First-principles data

CaMg₅Pd₆ intermetallic (P2/m, #10) by r²SCAN => Pd 4d orbital occupancy per atom 9.7, E_F-referenced center of mass of the occupied Pd 4d partial DOS -3.18 eV
Ca₆Ni₂Bi intermetallic (Immm, #71) by r²SCAN => Ni 3d orbital occupancy per atom 9.1, E_F-referenced center of mass of the occupied Ni 3d partial DOS -1.48 eV, Bi 6s orbital occupancy per atom 1.9, E_F-referenced center of mass of the occupied Bi 6s partial DOS -10.94 eV, Bi 6p orbital occupancy per atom 4.9, E_F-referenced center of mass of the occupied Bi 6p partial DOS -2.42 eV
yttrium scandium iron boride (YScFe₄B₄) (P4/mmm, #123) by r²SCAN => Y 4d orbital occupancy per atom 2.1, E_F-referenced center of mass of the occupied Y 4d partial DOS -3.26 eV, Sc 3d orbital occupancy per atom 1.8, E_F-referenced center of mass of the occupied Sc 3d partial DOS -2.85 eV, Fe 3d orbital occupancy per atom 6.7, E_F-referenced center of mass of the occupied Fe 3d partial DOS -2.73 eV
cubic perovskite HgCsF₃ by r²SCAN => Cs 5p orbital occupancy per atom 6.0, occupied Cs 5p band centre relative to the VBM -6.20 eV, Hg 5d orbital occupancy per atom 9.9, occupied Hg 5d band centre relative to the VBM -4.44 eV, F 2p orbital occupancy per atom 5.8, occupied F 2p band centre relative to the VBM -2.71 eV
Sc₅MgPt₄ intermetallic (P4/mmm, #123) by r²SCAN => Sc 3d orbital occupancy per atom 1.9, E_F-referenced center of mass of the occupied Sc 3d partial DOS -2.64 eV, Pt 5d orbital occupancy per atom 9.0, E_F-referenced center of mass of the occupied Pt 5d partial DOS -3.90 eV
RbCdNiCl6 (C2) by r2SCAN+U+rVV10 => Rb 4p orbital occupancy per atom 6.0, occupied Rb 4p band centre relative to the VBM -8.58 eV, Cd 4d orbital occupancy per atom 10, occupied Cd 4d band centre relative to the VBM -6.42 eV, Ni 3d orbital occupancy per atom 8.2, occupied Ni 3d band centre relative to the VBM -3.24 eV
barium gold germanide (Ba₂AuGe) (Cmcm, #63) by r²SCAN => Ge 4p orbital occupancy per atom 3.5, E_F-referenced center of mass of the occupied Ge 4p partial DOS -1.81 eV
Sc₃Al₂ intermetallic (P4₂/mnm, #136) by r²SCAN => Sc 3d orbital occupancy per atom 1.8, E_F-referenced center of mass of the occupied Sc 3d partial DOS -1.14 eV, Al 3p orbital occupancy per atom 2.6, E_F-referenced center of mass of the occupied Al 3p partial DOS -2.14 eV
NbCo₈ intermetallic (I4/mmm, #139) by r²SCAN => Nb 4d orbital occupancy per atom 4.5, E_F-referenced center of mass of the occupied Nb 4d partial DOS -3.46 eV, Co 3d orbital occupancy per atom 7.8, E_F-referenced center of mass of the occupied Co 3d partial DOS -2.85 eV
PdRbI₂Br₆ (P1, #1) by r2SCAN+rVV10 => Br 4p orbital occupancy per atom 5.3, occupied Br 4p band centre relative to the VBM -2.39 eV
europium bismuth vanadium oxide (EuBi₃V₄O₁₆) (P4̄m2, #115) by r²SCAN => Eu 5d orbital occupancy per atom 1.1, occupied Eu 5d band centre relative to the VBM -2.93 eV, Eu 4f orbital occupancy per atom 6.2, occupied Eu 4f band centre relative to the VBM -1.00 eV, Bi 6s orbital occupancy per atom 1.8, occupied Bi 6s band centre relative to the VBM -7.54 eV
lanthanum nickel silicide (La₃Ni₃Si) (C2/m, #12) by r²SCAN => Si 3p orbital occupancy per atom 3.0, E_F-referenced center of mass of the occupied Si 3p partial DOS -3.03 eV
MnPdPtZn intermetallic (I4̄m2, #119) by r²SCAN => Mn 3d orbital occupancy per atom 5.5, E_F-referenced center of mass of the occupied Mn 3d partial DOS -3.46 eV, Pd 4d orbital occupancy per atom 9.5, E_F-referenced center of mass of the occupied Pd 4d partial DOS -3.54 eV, Pt 5d orbital occupancy per atom 9.2, E_F-referenced center of mass of the occupied Pt 5d partial DOS -3.71 eV
LaNi4Al6 (P-6m2) by r²SCAN => La 5d orbital occupancy per atom 2.4, E_F-referenced center of mass of the occupied La 5d partial DOS -2.45 eV, La 4f orbital occupancy per atom 0.2, E_F-referenced center of mass of the occupied La 4f partial DOS -1.63 eV, Ni 3d orbital occupancy per atom 8.9, E_F-referenced center of mass of the occupied Ni 3d partial DOS -2.08 eV
NiBi₂GeO₆ (R3, #146) by r2SCAN+U => Ge 4s orbital occupancy per atom 0.6, occupied Ge 4s band centre relative to the VBM -7.81 eV, Ge 4p orbital occupancy per atom 0.9, occupied Ge 4p band centre relative to the VBM -4.95 eV, O 2p orbital occupancy per atom 5.0, occupied O 2p band centre relative to the VBM -2.81 eV
Hg₂Zn₂O₂(SO₄)₂·H₂O (Pbcm, #57) by r²SCAN => S 3p orbital occupancy per atom 1.2, occupied S 3p band centre relative to the VBM -6.18 eV, O 2p orbital occupancy per atom 5.0, occupied O 2p band centre relative to the VBM -3.10 eV
CaMg₄In₁₅ intermetallic (P4/mmm, #123) by r²SCAN => In 5s orbital occupancy per atom 1.3, E_F-referenced center of mass of the occupied In 5s partial DOS -4.98 eV, In 5p orbital occupancy per atom 2.1, E_F-referenced center of mass of the occupied In 5p partial DOS -3.34 eV
C₄H₅LiO₂ (C2/c, #15) by r2SCAN+rVV10 => H 1s orbital occupancy per atom 0.7, occupied H 1s band centre relative to the VBM -4.59 eV, C 2p orbital occupancy per atom 2.7, occupied C 2p band centre relative to the VBM -4.27 eV, O 2p orbital occupancy per atom 4.8, occupied O 2p band centre relative to the VBM -2.67 eV
lanthanum ruthenium silicide (LaRu₃Si₇) (R3̄c, #167) by r²SCAN => Si 3p orbital occupancy per atom 2.6, E_F-referenced center of mass of the occupied Si 3p partial DOS -4.14 eV
Nb3SI3Br3Cl (P3m1) by r2SCAN+rVV10 => Br 4p orbital occupancy per atom 5.2, occupied Br 4p band centre relative to the VBM -3.91 eV, Cl 3p orbital occupancy per atom 5.5, occupied Cl 3p band centre relative to the VBM -3.75 eV
TiO₅Se (C2/c, #15) by r²SCAN => Ti 3d orbital occupancy per atom 1.9, occupied Ti 3d band centre relative to the VBM -2.90 eV, Se 4p orbital occupancy per atom 1.4, occupied Se 4p band centre relative to the VBM -5.91 eV, O 2p orbital occupancy per atom 4.8, occupied O 2p band centre relative to the VBM -2.44 eV
C₁₆H₁₃NO₂S (Cc, #9) by r2SCAN+rVV10 => C 2p orbital occupancy per atom 2.7, occupied C 2p band centre relative to the VBM -5.53 eV, H 1s orbital occupancy per atom 0.6, occupied H 1s band centre relative to the VBM -6.02 eV, O 2p orbital occupancy per atom 4.3, occupied O 2p band centre relative to the VBM -5.56 eV
GaSeI (Pca2₁, #29) by r2SCAN+rVV10 => Ga 4s orbital occupancy per atom 1.1, occupied Ga 4s band centre relative to the VBM -7.17 eV, Ga 4p orbital occupancy per atom 1.7, Se 4p orbital occupancy per atom 4.4, occupied Se 4p band centre relative to the VBM -2.91 eV, I 5p orbital occupancy per atom 5.2
PaRh₂Pt intermetallic (P4/mmm, #123) by r²SCAN => Pa 6d orbital occupancy per atom 3.2, E_F-referenced center of mass of the occupied Pa 6d partial DOS -3.64 eV, Pa 5f orbital occupancy per atom 1.7, E_F-referenced center of mass of the occupied Pa 5f partial DOS -2.34 eV, Rh 4d orbital occupancy per atom 8.2, E_F-referenced center of mass of the occupied Rh 4d partial DOS -2.65 eV
lutetium cobalt germanide (LuCo₆Ge₆) (P6/mmm, #191) by r²SCAN => Ge 4s orbital occupancy per atom 1.4, E_F-referenced center of mass of the occupied Ge 4s partial DOS -9.39 eV, Ge 4p orbital occupancy per atom 2.9, E_F-referenced center of mass of the occupied Ge 4p partial DOS -4.27 eV
C₄H₁₂FNO₄Os (Aem2, #39) by r2SCAN+rVV10 => N 2p orbital occupancy per atom 3.7, occupied N 2p band centre relative to the VBM -7.08 eV, H 1s orbital occupancy per atom 0.8, occupied H 1s band centre relative to the VBM -4.90 eV, Os 5d orbital occupancy per atom 4.5, occupied Os 5d band centre relative to the VBM -5.19 eV
FeNi₄Ir₂ intermetallic (C2/m, #12) by r²SCAN => Fe 3d orbital occupancy per atom 6.5, E_F-referenced center of mass of the occupied Fe 3d partial DOS -3.39 eV, Ni 3d orbital occupancy per atom 8.8, E_F-referenced center of mass of the occupied Ni 3d partial DOS -2.24 eV, Ir 5d orbital occupancy per atom 8.1, E_F-referenced center of mass of the occupied Ir 5d partial DOS -3.48 eV
CaAl2Si2 (P63/mmc) by r²SCAN => Al 3p orbital occupancy per atom 2.0, E_F-referenced center of mass of the occupied Al 3p partial DOS -4.56 eV, Si 3p orbital occupancy per atom 3.5, E_F-referenced center of mass of the occupied Si 3p partial DOS -2.84 eV
Y5Zn2Sb (I4/mcm) by r²SCAN => Sb 5p orbital occupancy per atom 3.9, E_F-referenced center of mass of the occupied Sb 5p partial DOS -3.22 eV
cesium mercury sulfide (Cs₂Hg₆S₇) (P4₂nm, #102) by r2SCAN+rVV10 => Cs 5p orbital occupancy per atom 6.0, occupied Cs 5p band centre relative to the VBM -8.07 eV, Hg 5d orbital occupancy per atom 9.9, occupied Hg 5d band centre relative to the VBM -6.42 eV, S 3p orbital occupancy per atom 5.0, occupied S 3p band centre relative to the VBM -2.25 eV
La₅Ni₅Cu₂ intermetallic (C2/m, #12) by r²SCAN => Cu 3d orbital occupancy per atom 9.7, E_F-referenced center of mass of the occupied Cu 3d partial DOS -3.32 eV
Mo₂Ti₄C₃S₃ (C2/c, #15) by r²SCAN => S 3p orbital occupancy per atom 4.6, E_F-referenced center of mass of the occupied S 3p partial DOS -5.41 eV